r2SCAN gives KCuPO₄·H₂O [P2₁/c] a shear modulus of 15.9 GPa, a Young modulus of 40.6 GPa, a negative ratio of transverse to axial strain of 0.28, a density of 3.00 g/cc, an incompressibility K of 26.8 GPa and a universal elastic anisotropy (A_U) of 1.2. r2SCAN gives La₄Mg [I4/m] a shear modulus of 15.5 GPa, a Young modulus of 39.3 GPa, a negative ratio of transverse to axial strain of 0.27, a density of 5.64 g/cc, an incompressibility K of 28.5 GPa and a universal elastic anisotropy (A_U) of 0.83. r2SCAN gives Y₄N₂SeS₂ [C2/m] a shear modulus of 45.2 GPa, a Young modulus of 114 GPa, a negative ratio of transverse to axial strain of 0.26, a density of 4.44 g/cc, an incompressibility K of 78.8 GPa and a universal elastic anisotropy (A_U) of 0.48. r²SCAN+rVV10 gives TbAgTe₂ [P4̄2₁m] a shear modulus of 23.3 GPa, a Young modulus of 60.1 GPa, a negative ratio of transverse to axial strain of 0.29, a density of 7.39 g/cc, an incompressibility K of 47.3 GPa and a universal elastic anisotropy (A_U) of 0.78. r2SCAN gives La₂PtGa₃ [Pmm2] a shear modulus of 29.2 GPa, a Young modulus of 77.9 GPa, a negative ratio of transverse to axial strain of 0.33, a density of 8.03 g/cc, an incompressibility K of 74.2 GPa and a universal elastic anisotropy (A_U) of 0.54. r2SCAN gives Zr6Zn6N [Fd-3m] a shear modulus of 65.1 GPa, a Young modulus of 166 GPa, a negative ratio of transverse to axial strain of 0.27, a density of 7.28 g/cc, an incompressibility K of 122 GPa and a universal elastic anisotropy (A_U) of 0.02. r²SCAN+rVV10 predicts that Co₂AsTe₂ [P6₃/mmc] has a shear modulus of 30.0 GPa, a Young modulus of 76.8 GPa, a negative ratio of transverse to axial strain of 0.28, a density of 7.85 g/cc, an incompressibility K of 43.5 GPa and a universal elastic anisotropy (A_U) of 1.7. r2SCAN predicts that YScZnGa [F4̄3m] has a shear modulus of 46.9 GPa, a Young modulus of 117 GPa, a negative ratio of transverse to axial strain of 0.24, a density of 5.43 g/cc, an incompressibility K of 76.2 GPa and a universal elastic anisotropy (A_U) of 1.2. r2SCAN predicts that HfTi₃Sb₂ [I4mm] has a shear modulus of 37.6 GPa, a Young modulus of 102 GPa, a negative ratio of transverse to axial strain of 0.36, a density of 8.01 g/cc, an incompressibility K of 121 GPa and a universal elastic anisotropy (A_U) of 2.1. r2SCAN predicts that GaRhMoO6 [P42nm] has a shear modulus of 86.5 GPa, a Young modulus of 230 GPa, a negative ratio of transverse to axial strain of 0.33, a density of 6.39 g/cc, an incompressibility K of 229 GPa and a universal elastic anisotropy (A_U) of 2.5. r2SCAN predicts that Y₂MnFeGe₂C [Cm] has a shear modulus of 62.7 GPa, a Young modulus of 155 GPa, a negative ratio of transverse to axial strain of 0.24, a density of 6.26 g/cc, an incompressibility K of 96.5 GPa and a universal elastic anisotropy (A_U) of 0.75. r2SCAN predicts that CaCoNiP₂ [I4̄m2] has a shear modulus of 96.2 GPa, a Young modulus of 228 GPa, a negative ratio of transverse to axial strain of 0.19, a density of 5.19 g/cc, an incompressibility K of 121 GPa and a universal elastic anisotropy (A_U) of 0.12. r²SCAN+rVV10 predicts that C12H8CoN2O6 [C2/c] has a shear modulus of 10.7 GPa, a Young modulus of 28.1 GPa, a negative ratio of transverse to axial strain of 0.32, a density of 1.97 g/cc, an incompressibility K of 21.7 GPa and a universal elastic anisotropy (A_U) of 2.7. r2SCAN gives CaMg₂Ga [Cmcm] a shear modulus of 28.5 GPa, a Young modulus of 69.2 GPa, a negative ratio of transverse to axial strain of 0.21, a density of 2.72 g/cc, an incompressibility K of 39.7 GPa and a universal elastic anisotropy (A_U) of 0.75. r²SCAN+U gives Fe3W(PO4)6 [R3] a shear modulus of 36.8 GPa, a Young modulus of 86.0 GPa, a negative ratio of transverse to axial strain of 0.17, a density of 3.36 g/cc, an incompressibility K of 43.2 GPa and a universal elastic anisotropy (A_U) of 0.67. r2SCAN gives Zr₂Nb₄Al₃C₃ [C2/c] a shear modulus of 108 GPa, a Young modulus of 266 GPa, a negative ratio of transverse to axial strain of 0.23, a density of 6.07 g/cc, an incompressibility K of 166 GPa and a universal elastic anisotropy (A_U) of 0.01.